Simulation summary

hydroxylated MgO(111) surface (13.1 bridging OH per nm²) after adsorption of 4.4 HCl per nm², reaction HCl(g) → HCl(surface, split or whole), 0.92 nm² cell
functional: r²SCAN+rVV10
remark: not checked against measurements; a rebuilt layer, which a real surface needn't reach
mean reaction energy (from zero up to this coverage): -0.86 eV
mean reaction energy (from 2.2 per nm² up to this coverage): -0.81 eV

W(110) + 1.2 I/nm² (adsorbed on the bare surface), reaction 1/2 I2(g) → I(surface), 0.85 nm² cell
functional: rev-vdW-DF2//r²SCAN+rVV10
remark: r2SCAN+rVV10 missed its lab check
mean reaction energy (from zero up to this coverage): -2.49 eV

14.9 Cl/nm² adsorbed on the initially bare 4H-SiC (11-20) surface, reaction Cl(g) → Cl(surface), 1.07 nm² cell
functional: rev-vdW-DF2//r²SCAN+rVV10
remark: r2SCAN+rVV10 missed its lab check on metals; a rebuilt layer, which a real surface needn't reach
mean reaction energy (from zero up to this coverage): -3.19 eV

C54-TiSi2(001), restructured from the clean surface, after adsorbing 15.3 S per nm², reaction 1/2 S2(g) → S(surface), 1.57 nm² cell
functional: r²SCAN+rVV10
remark: not checked against measurements; a rebuilt layer, which a real surface needn't reach
mean reaction energy (from zero up to this coverage): -2.08 eV
mean reaction energy (from 11.5 per nm² up to this coverage): -1.78 eV

Nb(110) + 6.5 N/nm² (adsorbed on the bare surface), reaction N(g) → N(surface), 0.92 nm² cell
functional: r²SCAN+rVV10
remark: this method missed its lab check; a rebuilt layer, which a real surface needn't reach
mean reaction energy (from zero up to this coverage): -7.74 eV

Ru(10-10) + 2.2 Cl/nm² (adsorbed on the bare surface), reaction HCl(g) → Cl(surface) + 1/2 H2(g), 0.92 nm² cell
functional: RPBE//r²SCAN+rVV10
remark: r2SCAN+rVV10 missed its lab check; its electronic state is in doubt; r2SCAN+rVV10's magnetism here may be an artefact
mean reaction energy (from zero up to this coverage): -1.31 eV

Si(111) with a full top-site F termination (one F per top Si atom) after adsorbing 3.5 F per nm², reaction HF(g) → F(surface) + 1/2 H2(g), 1.15 nm² cell
functional: RPBE//r²SCAN+rVV10
remark: r2SCAN+rVV10 missed its lab check on metals; a rebuilt layer, which a real surface needn't reach
mean reaction energy (from zero up to this coverage): -0.68 eV

(111) surface of bixbyite Y2O3, initially bare, after O→S exchange of 1.5 per square nanometre, reaction O(surface) + H2S(g) → S(surface) + H2O(g), 1.94 nm² cell
functional: r²SCAN+rVV10
remark: not checked against measurements
mean reaction energy (from zero up to this coverage): -0.25 eV
mean reaction energy (from 0.5 per nm² up to this coverage): -0.20 eV

initially bare rutile TiO2(110), after replacing 3.5 O per nm² by S, reaction O(surface) + 1/2 S2(g) → S(surface) + 1/2 O2(g), 1.15 nm² cell
functional: RPBE//r²SCAN+rVV10
remark: not checked against measurements; sensitive to the slab's thickness
mean reaction energy (from zero up to this coverage): 2.39 eV

Rh(111) + 1.3 S/nm² (adsorbed on the bare surface), reaction S(g) → S(surface), 0.75 nm² cell
functional: r²SCAN+rVV10
remark: this method missed its lab check; r2SCAN+rVV10's magnetism here may be an artefact
mean reaction energy (from zero up to this coverage): -5.75 eV

(100) face of cubic TaN carrying 20.8 adsorbed hydrogen atoms per nm², with no adsorbates beforehand, reaction 1/2 H2(g) → H(surface), 0.77 nm² cell
functional: rev-vdW-DF2//r²SCAN+rVV10
remark: not checked against measurements; a rebuilt layer, which a real surface needn't reach; r2SCAN+rVV10's magnetism here may be an artefact; the slab may be too thin; the starting surface has a lower form
mean reaction energy (from zero up to this coverage): -0.37 eV
mean reaction energy (from 15.6 per nm² up to this coverage): -0.52 eV

hydroxylated monoclinic ZrO2 (001) surface with 7.5 bridging OH/nm², after uptake of 7.5 HF/nm², reaction HF(g) → HF(surface, split or whole), 1.07 nm² cell
functional: HSE06//r²SCAN+rVV10
remark: not checked against measurements; a rebuilt layer, which a real surface needn't reach
mean reaction energy (from zero up to this coverage): -1.17 eV
mean reaction energy (from 5.6 per nm² up to this coverage): -0.98 eV